Crystal; Symmetry; Case; Functional; Remark; Result
monoclinic HfO2; P21/c, monoclinic; gold substituting for hafnium, charge 0, spin 1/2, about C1 symmetry, nucleus: Au with 4 O at 1.94 to 2.01 Å, part of the defect, 3.01 Å from the atom with the most spin; DD-PBE0 on HSE06 geometries; this charge is never the stable one; atomic spin population (Voronoi partitioning) 0.011 electrons
the gas-phase reaction Hf(CH3)2Cp2 + Si(OH)(OSiH3)3 → Hf(OSi(OSiH3)3)(CH3)2Cp + CpH; -; "second reactant: a molecular model of a lone silanol; surface modeled: silica"; transition-state theory with Eckart tunneling on ωB97M-V//ωB97X-D3(BJ); "not checked against measurements; part of the path wasn't followed, so the barrier may be higher"; "log10 of the bimolecular rate constant in cm³/(molecule·s) at 100 °C (high-pressure limit) -25.2; log10 of the bimolecular rate constant in cm³/(molecule·s) at 200 °C (high-pressure limit) -23.7; log10 of the bimolecular rate constant in cm³/(molecule·s) at 300 °C (high-pressure limit) -22.7; log10 of the bimolecular rate constant in cm³/(molecule·s) at 400 °C (high-pressure limit) -21.9"